Computed values

Task: estimate the r2SCAN+rVV10 result for triclinic TcLa₆Br₁₀ [No. 2].
Answer: energy above the convex hull 0.0 meV atom⁻¹, E_coh per atom 4.61 eV/atom and ρ_calc 4.79 g cm⁻³

Task: estimate the r²SCAN result for SmRhSi3 [I4mm] (remark: 4f levels left out).
Answer: calculated VBM–CBM gap 0.00 eV

Q: What does HSE give for orthorhombic Ac₂NBr₃ [No. 72]?
A: The calculated direct band gap is 4.22 eV, the calculated E_g (with SOC) is 4.16 eV and the calculated spin-orbit-corrected direct band-gap energy is 4.16 eV.

Task: estimate the r²SCAN result for Y3Rh2PtSn3 [P-62m].
Answer: optical dielectric constant (real part, 633 nm) 7.4 and imaginary relative permittivity (2nk) at 633 nm 18

Task: estimate the r2SCAN+rVV10 result for AgAuSnSe4 [Imma].
Answer: L* 61, color coordinate a* 6, CIE b* 3 and C* 7

Q: What does r²SCAN give for Sr3Au9Ga2 [Immm]?
A: The worst-axis resistivity scaling figure of merit ρ_0 × λ is 24.1 ×10⁻¹⁶ Ω m².

Q: What does r2SCAN+U give for LiMnPaO5 [C2/c]?
A: The Mn atomic magnetic moment μ(Mn) is 2.59 μB and the Pa atomic magnetic moment μ(Pa) is 0.04 μB.

Q: What does r²SCAN give for rhombohedral TiKS₂ [No. 166]?
A: The DOS(E_F) is 0.29 per eV per atom.

Q: What does r²SCAN give for orthorhombic tricopper silicide [No. 59]?
A: The wavelength of the reflectance dip is 600 nm and the dip reflectance is 36 %.

Q: What does r²SCAN give for monoclinic Th₂Li₃NaSe₆ [No. 12]?
A: The calculated VBM–CBM gap is 1.83 eV.

Q: What does r²SCAN give for monoclinic SrGeAs₂O₈ [No. 12]?
A: The electron density-of-states effective mass is 0.46 m_e, the conduction-band effective DOS at room temperature is 8e+18 cm⁻³, the energy offset of the second conduction band from the first is 2.11 eV, the effective mass of a hole (m*_h) is 2.2 m_e, the effective hole mass for density of states calculations is 3.6 m_e and the VB effective density of states at room temperature is 1.7e+20 cm⁻³.

Task: estimate the r²SCAN result for orthorhombic ordered Sr₀.₅Ca₀.₅Si [No. 26].
Answer: calculated VBM–CBM gap 0.00 eV

Task: estimate the r²SCAN result for rhombohedral IrBa₄O₆ [No. 167].
Answer: hole effective mass in the ab plane 4.8 m_e and m_h* (∥ c) 4.9 m_e

Q: What does r2SCAN+U give for HfV2F8 [C2/m]?
A: The magnetic moment is 0.00 μB per atom.

Task: estimate the r2SCAN+rVV10 result for K2PtCl6-type rubidium hexachlorotellurate(IV).
Answer: 4p-projected electron count per Rb site in the occupied bands 6.0, centroid of the occupied Rb 4p PDOS (E_VBM = 0) -9.57 eV, 5s-projected electron count per Te site in the occupied bands 2.0, centroid of the occupied Te 5s PDOS (E_VBM = 0) -10.54 eV, 5p-projected electron count per Te site in the occupied bands 2.6 and 3p-projected electron count per Cl site in the occupied bands 5.5

Q: What does r²SCAN give for CoNi2Rh9 [P4/mmm]?
A: The Co 3d contribution to N(E_F) in states per eV per Co atom is 0.67, the Ni 3d contribution to N(E_F) in states per eV per Ni atom is 0.68 and the Rh 4d contribution to N(E_F) in states per eV per Rh atom is 0.88.